Relaxed structures from a DFT study of Fe on In's site at the In core of the 30° Shockley partial in InP (F-43m)

They can include metastable forms and reference structures, such as a clean host or a free molecule. Learned potentials proposed many of the starting structures, and made any amorphous part.

The defect in the dipole's cell (FeIn287P288, charge +3, net moment 4 μB), relaxed in r2SCAN:
576
Lattice="22.3452 -20.4671 0.9988 21.172 20.4671 -0.9253 0 0 16.707" pbc="T T T"
P 13.006 9.78 -0.397
P 27.514 9.785 -0.252
In 15.431 10.628 -0.281
In 29.912 10.639 -0.344
P 15.46 13.199 -0.271
P 17.896 6.388 -0.221
P 25.145 6.375 -0.178
In 20.312 7.228 -0.182
In 27.54 7.238 -0.233
P 20.284 9.784 -0.21
In 22.696 10.629 -0.202
P 22.698 13.185 -0.176
In 17.887 14.04 -0.19
In 25.104 14.036 -0.207
P 22.814 2.966 -0.086
In 17.97 3.836 -0.143
In 25.208 3.824 -0.101
P 17.951 16.605 -0.11
P 25.127 16.59 -0.132
In 20.382 17.468 -0.084
In 15.865 0.441 0.043
P 13.526 -0.48 0.141
P 20.558 -0.428 0.058
P 27.856 -0.437 0.101
In 22.962 0.416 0.057
In 30.24 0.468 0.138
P 25.588 -3.838 0.224
In 20.711 -2.98 0.181
In 13.552 -3.033 0.29
In 28.002 -2.994 0.284
P 30.524 -7.246 0.409
P 32.966 -3.768 0.42
In 11.178 -6.562 0.475
In 32.939 -6.362 0.509
P 11.229 -4.049 0.487
P 8.742 -7.29 0.612
In 6.346 -3.01 0.727
In 35.405 -2.942 0.786
P 6.385 -0.448 0.86
In 4.051 0.465 0.973
P 35.514 -0.361 1.062
P 42.911 -0.437 1.067
In 40.518 0.43 1.121
P 4.405 2.998 1.229
In 6.86 3.824 1.297
P 6.92 6.381 1.419
In 35.94 3.929 1.461
P 35.976 6.461 1.53
P 9.972 -0.638 1.625
Fe 33.541 0.712 1.639
In 9.36 7.189 1.621
P 11.894 2.917 1.718
P 33.572 3.017 1.712
In 31.144 7.301 1.724
P 31.137 9.837 1.735
In 11.794 10.648 1.674
P 14.246 6.378 1.77
P 28.763 6.404 1.85
P 16.652 9.788 1.817
In 26.308 10.633 1.844
In 14.304 3.82 1.851
In 28.795 3.858 1.919
P 21.526 6.378 1.915
In 16.668 7.226 1.856
In 23.933 7.227 1.909
P 23.904 9.781 1.885
In 19.073 10.63 1.876
P 19.09 13.191 1.898
P 26.305 13.185 1.869
In 21.507 14.043 1.92
P 19.189 2.977 1.968
P 26.423 2.967 1.993
In 21.597 3.824 1.992
P 21.561 16.602 1.999
In 23.976 17.467 1.981
In 12.244 0.406 2.143
In 26.584 0.417 2.145
In 21.944 -16.614 2.222
P 16.961 -0.424 2.193
P 24.195 -0.443 2.152
P 31.567 -0.355 2.224
In 19.362 0.429 2.151
P 19.528 -17.482 2.258
P 22.008 -14.058 2.318
In 24.428 -13.208 2.332
In 22 -6.39 2.344
P 21.937 -3.835 2.275
In 17.109 -2.976 2.302
In 24.346 -2.996 2.293
In 17.218 -13.174 2.373
P 17.206 -10.627 2.412
P 24.45 -10.648 2.369
In 19.618 -9.783 2.367
In 26.871 -9.808 2.421
P 19.588 -7.231 2.355
P 26.869 -7.241 2.397
In 14.757 -6.395 2.441
P 14.715 -3.842 2.405
P 29.267 -3.823 2.391
In 29.29 -6.398 2.477
In 9.962 -3.102 2.469
In 31.68 -2.931 2.451
P 31.726 -10.699 2.57
In 12.377 -9.802 2.557
P 12.36 -7.259 2.601
P 34.16 -7.237 2.615
In 7.535 -6.438 2.708
In 36.588 -6.404 2.801
P 7.559 -3.889 2.766
In 7.816 0.425 2.793
P 36.638 -3.826 2.865
In 39.085 -2.996 2.972
P 2.955 -0.441 3.078
In 0.569 0.436 3.12
In 36.849 0.474 3.147
P 39.235 -0.43 3.165
P 8.134 2.923 3.371
P 37.102 3.007 3.515
In 34.779 7.285 3.638
In 10.593 3.715 3.746
P 10.584 6.3 3.732
In 32.348 3.94 3.761
P 32.366 6.468 3.791
In 13.001 7.2 3.841
P 13.006 9.777 3.78
In 29.924 10.664 3.833
In 27.546 7.25 3.939
P 27.525 9.799 3.925
In 15.428 10.631 3.894
P 15.452 13.203 3.899
P 15.531 2.969 3.977
P 30.008 3 4.01
In 17.955 3.818 4.039
P 17.889 6.377 3.957
P 25.152 6.382 3.998
In 20.306 7.224 3.996
P 20.285 9.783 3.967
In 22.698 10.635 3.975
P 22.712 13.194 4
In 17.879 14.04 3.983
In 25.123 14.053 3.97
P 25.185 16.614 4.045
P 22.821 2.97 4.09
In 25.213 3.83 4.072
P 17.936 16.605 4.057
In 20.364 17.463 4.092
P 20.6 -0.435 4.23
In 15.669 0.425 4.242
In 22.992 0.421 4.231
In 30.149 0.457 4.195
P 23.127 -17.477 4.307
In 25.553 -16.616 4.323
P 27.794 -0.455 4.257
In 18.343 -16.602 4.352
P 25.626 -14.06 4.424
P 18.395 -14.049 4.449
In 20.81 -13.196 4.411
P 23.214 -7.239 4.439
In 18.383 -6.388 4.447
P 18.326 -3.836 4.383
P 25.578 -3.845 4.399
In 20.726 -2.987 4.358
In 27.993 -3.009 4.448
P 13.228 -0.434 4.368
In 28.053 -13.22 4.498
P 28.087 -10.656 4.52
P 20.818 -10.64 4.453
In 16.007 -9.788 4.512
In 23.234 -9.797 4.453
P 15.979 -7.242 4.511
In 25.632 -6.406 4.473
In 13.479 -2.983 4.471
P 13.604 -10.649 4.608
In 30.514 -9.822 4.638
P 30.525 -7.242 4.584
P 32.969 -3.77 4.581
In 11.115 -6.35 4.662
In 32.943 -6.367 4.678
P 11.06 -3.763 4.68
P 8.736 -7.256 4.791
In 6.432 -3.003 4.896
In 35.417 -3.017 4.963
P 6.722 -0.443 4.986
In 4.276 0.423 5.119
P 42.842 -0.441 5.24
P 35.712 -0.447 5.28
In 40.459 0.439 5.272
P 4.44 2.977 5.396
In 6.883 3.808 5.455
In 35.983 3.937 5.624
P 6.93 6.371 5.582
In 33.536 0.669 5.693
P 35.981 6.467 5.716
In 9.363 7.19 5.789
In 11.793 10.647 5.849
P 11.844 2.883 5.926
P 33.565 3.151 5.868
In 31.145 7.289 5.89
P 31.138 9.827 5.905
In 14.277 3.79 6.04
P 14.232 6.355 5.952
P 28.761 6.404 6.025
In 16.657 7.216 6.031
P 16.646 9.781 5.991
In 26.306 10.628 6.019
P 19.194 2.976 6.141
In 28.791 3.86 6.085
P 21.527 6.377 6.09
In 23.933 7.226 6.084
P 23.902 9.779 6.061
In 19.068 10.628 6.05
P 19.088 13.191 6.07
P 26.298 13.178 6.051
In 21.506 14.044 6.091
In 23.978 17.477 6.14
P 26.422 2.967 6.171
In 21.6 3.824 6.165
P 21.563 16.605 6.165
P 16.978 -0.434 6.291
P 24.192 -0.443 6.341
P 31.397 -0.435 6.337
In 19.372 0.427 6.288
In 26.581 0.42 6.331
P 19.511 -17.479 6.429
In 21.931 -16.612 6.398
P 22 -14.057 6.494
In 24.419 -13.202 6.509
P 24.444 -10.645 6.545
In 19.62 -9.782 6.547
P 19.588 -7.229 6.54
In 22 -6.39 6.525
P 14.714 -3.853 6.531
P 21.937 -3.835 6.46
In 17.107 -2.985 6.458
In 24.347 -2.997 6.473
In 17.223 -13.168 6.55
P 17.208 -10.623 6.597
In 26.868 -9.811 6.601
P 26.861 -7.247 6.573
In 14.762 -6.404 6.597
P 29.251 -3.84 6.565
In 31.674 -3.002 6.623
In 12.108 0.4 6.564
P 31.726 -10.699 6.743
In 12.377 -9.811 6.686
P 12.362 -7.269 6.688
In 29.283 -6.412 6.654
P 34.16 -7.237 6.791
In 7.528 -6.452 6.901
In 9.928 -3.101 6.91
In 36.593 -6.422 6.987
P 7.529 -3.907 6.988
P 36.646 -3.846 7.058
In 39.094 -3.014 7.156
P 2.972 -0.427 7.168
In 0.574 0.436 7.24
In 7.678 0.441 7.218
P 39.288 -0.451 7.37
In 36.941 0.481 7.398
P 8.09 2.959 7.572
P 9.932 -0.629 7.735
P 37.107 3.015 7.698
In 34.778 7.319 7.816
In 10.561 3.735 7.942
P 10.575 6.314 7.91
In 32.33 3.959 7.976
P 32.369 6.482 7.972
In 12.997 7.203 8.017
P 13.006 9.779 7.956
In 29.914 10.634 8.009
P 17.895 6.389 8.132
In 27.54 7.238 8.118
P 20.283 9.784 8.143
P 27.515 9.784 8.102
In 15.431 10.625 8.072
P 15.459 13.197 8.083
In 25.103 14.036 8.147
P 15.56 2.974 8.151
P 30.001 3.007 8.187
In 17.97 3.837 8.211
P 25.146 6.375 8.176
In 20.312 7.228 8.171
In 22.695 10.63 8.151
P 22.696 13.186 8.177
In 17.888 14.038 8.162
P 17.952 16.604 8.241
P 25.126 16.59 8.221
P 22.813 2.966 8.268
In 25.207 3.824 8.251
In 20.384 17.468 8.269
P 27.805 -0.456 8.436
P 20.557 -0.429 8.412
In 15.866 0.441 8.398
In 22.961 0.416 8.411
In 30.152 0.475 8.4
P 23.13 -17.478 8.473
In 18.354 -16.599 8.534
In 25.56 -16.62 8.482
In 20.71 -2.981 8.535
P 13.527 -0.48 8.495
P 25.628 -14.063 8.59
P 18.398 -14.048 8.627
In 20.813 -13.196 8.591
P 20.821 -10.642 8.63
In 23.237 -9.798 8.633
P 23.218 -7.24 8.617
In 18.371 -6.38 8.625
P 18.304 -3.826 8.562
P 25.581 -3.845 8.577
In 13.552 -3.034 8.644
In 27.996 -3.013 8.629
In 28.059 -13.235 8.665
P 28.087 -10.667 8.695
In 15.995 -9.776 8.69
P 15.961 -7.226 8.692
In 25.634 -6.405 8.651
P 13.58 -10.607 8.785
In 30.514 -9.83 8.814
P 30.522 -7.249 8.762
In 11.179 -6.563 8.829
P 11.229 -4.05 8.841
P 32.966 -3.778 8.764
In 32.942 -6.378 8.858
P 8.743 -7.293 8.966
In 6.346 -3.01 9.081
In 35.416 -3.024 9.144
P 6.383 -0.448 9.212
In 4.049 0.464 9.323
P 42.911 -0.436 9.418
P 35.689 -0.445 9.462
In 40.52 0.435 9.467
P 4.403 2.997 9.582
In 6.859 3.824 9.65
In 35.988 3.947 9.809
P 6.919 6.38 9.772
P 35.982 6.473 9.884
P 9.971 -0.638 9.979
In 33.544 0.677 10.004
In 9.359 7.188 9.975
In 11.793 10.643 10.028
P 11.894 2.917 10.072
P 33.569 3.159 10.065
P 14.245 6.378 10.124
In 31.147 7.291 10.079
P 31.14 9.828 10.088
In 14.304 3.82 10.204
P 28.763 6.404 10.205
In 16.667 7.226 10.209
P 16.651 9.788 10.172
P 23.904 9.781 10.238
In 19.072 10.629 10.229
In 26.308 10.632 10.198
P 26.304 13.185 10.222
P 19.19 2.976 10.322
P 26.422 2.965 10.348
In 21.598 3.824 10.347
In 28.789 3.861 10.277
P 21.527 6.378 10.269
In 23.933 7.227 10.263
P 19.089 13.191 10.252
In 21.506 14.042 10.273
In 23.976 17.467 10.335
P 21.561 16.602 10.353
P 16.962 -0.424 10.547
P 24.195 -0.444 10.508
P 31.392 -0.44 10.531
In 12.243 0.406 10.496
In 19.364 0.429 10.508
In 26.582 0.418 10.508
P 19.522 -17.479 10.609
In 21.943 -16.615 10.574
P 21.936 -3.835 10.629
In 24.346 -2.997 10.648
P 22.005 -14.059 10.671
In 17.226 -13.166 10.726
In 24.426 -13.211 10.685
P 24.446 -10.652 10.723
In 19.621 -9.781 10.72
P 19.589 -7.23 10.709
In 22 -6.389 10.698
P 29.249 -3.842 10.746
In 17.109 -2.976 10.656
P 17.208 -10.622 10.765
In 26.868 -9.815 10.775
P 26.861 -7.25 10.751
In 14.757 -6.396 10.794
In 29.282 -6.416 10.832
P 14.715 -3.843 10.759
In 9.961 -3.102 10.822
In 31.673 -3.012 10.811
P 31.725 -10.701 10.924
In 12.379 -9.805 10.91
P 12.361 -7.262 10.954
P 34.16 -7.24 10.971
In 7.535 -6.44 11.062
P 7.558 -3.89 11.119
In 7.815 0.425 11.146
In 36.593 -6.423 11.165
P 36.645 -3.845 11.238
In 39.093 -3.014 11.331
P 2.956 -0.44 11.43
P 39.285 -0.448 11.536
In 0.571 0.436 11.473
In 36.938 0.489 11.587
P 8.133 2.923 11.724
P 37.107 3.024 11.882
In 34.786 7.285 12
In 10.593 3.715 12.099
P 10.584 6.3 12.086
P 13.005 9.777 12.136
In 32.33 3.951 12.185
P 32.37 6.473 12.156
In 13 7.199 12.195
In 29.926 10.66 12.187
P 15.53 2.969 12.33
P 17.888 6.376 12.311
In 20.305 7.224 12.35
In 27.547 7.248 12.298
P 20.285 9.783 12.32
P 27.526 9.797 12.278
In 15.429 10.627 12.252
In 22.698 10.635 12.328
P 15.453 13.198 12.265
In 17.882 14.034 12.34
In 25.122 14.053 12.323
P 22.824 2.969 12.445
P 30 2.999 12.371
In 17.955 3.818 12.392
In 25.216 3.829 12.432
P 25.153 6.38 12.352
P 22.712 13.194 12.353
P 17.94 16.598 12.419
P 25.185 16.614 12.398
In 20.367 17.46 12.448
P 27.797 -0.457 12.618
P 20.606 -0.434 12.586
In 15.668 0.425 12.596
In 22.999 0.42 12.592
In 30.147 0.468 12.602
P 23.125 -17.476 12.66
In 18.357 -16.595 12.712
In 25.552 -16.617 12.676
P 18.327 -3.835 12.737
In 20.728 -2.986 12.713
P 13.227 -0.435 12.721
P 25.626 -14.061 12.777
P 18.397 -14.044 12.805
In 20.813 -13.194 12.766
P 20.818 -10.639 12.807
In 23.235 -9.796 12.808
P 23.213 -7.239 12.793
In 18.384 -6.387 12.801
In 25.631 -6.407 12.828
P 25.576 -3.846 12.754
In 13.479 -2.984 12.825
In 27.992 -3.013 12.811
In 28.053 -13.222 12.852
P 28.086 -10.658 12.875
In 16.009 -9.787 12.867
P 15.98 -7.241 12.865
P 30.524 -7.245 12.94
P 32.971 -3.775 12.946
P 13.606 -10.649 12.963
In 30.514 -9.824 12.993
In 11.115 -6.352 13.015
In 32.944 -6.374 13.037
P 11.059 -3.764 13.033
P 8.736 -7.259 13.143
In 6.432 -3.003 13.249
In 35.421 -3.009 13.328
P 6.723 -0.443 13.339
In 4.277 0.424 13.472
P 42.859 -0.445 13.6
In 40.484 0.441 13.649
P 35.693 -0.436 13.652
P 4.44 2.977 13.749
In 6.883 3.808 13.808
P 6.93 6.371 13.936
In 35.99 3.939 14.01
P 35.984 6.469 14.079
In 9.363 7.19 14.144
In 11.793 10.65 14.205
In 33.563 0.671 14.327
P 11.844 2.883 14.279
P 33.573 3.159 14.265
P 14.232 6.355 14.305
In 31.146 7.289 14.26
P 16.648 9.779 14.348
P 31.138 9.828 14.261
In 14.276 3.79 14.393
P 21.527 6.377 14.443
P 28.762 6.401 14.382
In 16.657 7.214 14.385
In 23.933 7.226 14.437
P 23.902 9.779 14.414
In 19.069 10.626 14.405
In 26.306 10.628 14.372
P 19.09 13.189 14.427
P 26.298 13.179 14.403
In 21.507 14.043 14.446
P 19.194 2.976 14.494
P 26.427 2.965 14.528
In 21.601 3.824 14.519
In 28.797 3.856 14.467
P 21.565 16.603 14.521
In 23.98 17.476 14.494
P 16.979 -0.434 14.644
In 19.372 0.427 14.642
P 24.209 -0.439 14.701
P 31.382 -0.444 14.717
In 26.605 0.418 14.71
P 19.515 -17.476 14.79
In 21.935 -16.61 14.755
P 22.002 -14.055 14.849
P 21.939 -3.833 14.815
In 17.107 -2.984 14.811
In 24.349 -2.994 14.83
In 17.225 -13.166 14.909
In 24.42 -13.201 14.863
P 24.445 -10.644 14.899
In 19.622 -9.78 14.902
P 19.589 -7.228 14.894
P 26.86 -7.247 14.928
In 22.002 -6.388 14.879
P 14.714 -3.852 14.884
P 29.248 -3.841 14.923
In 12.108 0.4 14.917
P 17.209 -10.621 14.952
In 12.377 -9.81 15.042
In 26.867 -9.81 14.955
P 12.363 -7.269 15.041
In 14.762 -6.403 14.951
In 29.281 -6.412 15.01
In 31.672 -3.01 14.994
P 31.727 -10.698 15.098
P 34.158 -7.234 15.152
In 7.528 -6.452 15.252
In 36.589 -6.412 15.346
P 7.529 -3.907 15.34
In 9.928 -3.101 15.263
P 36.64 -3.836 15.425
In 39.091 -3.015 15.513
P 2.978 -0.428 15.525
In 0.582 0.436 15.601
In 7.678 0.441 15.572
P 39.293 -0.454 15.728
In 36.94 0.461 15.801
P 8.09 2.959 15.925
P 9.931 -0.629 16.088
P 37.114 3.006 16.071
In 34.772 7.322 16.178
In 10.561 3.735 16.295
P 10.575 6.315 16.264
P 32.369 6.48 16.336
In 32.357 3.952 16.399
In 12.997 7.203 16.371
P 15.56 2.974 16.504
P 30.018 2.999 16.549
P 23.134 -17.478 16.829
In 25.563 -16.619 16.836
In 18.352 -16.599 16.897
P 25.63 -14.062 16.944
In 20.814 -13.194 16.947
P 18.304 -3.826 16.915
P 18.4 -14.048 16.983
In 28.06 -13.233 17.019
P 28.089 -10.665 17.049
P 20.823 -10.64 16.985
In 15.995 -9.775 17.045
In 23.238 -9.795 16.988
P 15.962 -7.225 17.046
P 23.221 -7.237 16.971
In 18.371 -6.38 16.979
In 25.638 -6.399 17.006
P 13.58 -10.604 17.14
In 30.514 -9.826 17.169
